- BaBiSbO6 [P-31c]: HSE06 computed bandgap 3.36 eV
- Rb3ReF8 [P63mc]: HSE06 computed bandgap 3.71 eV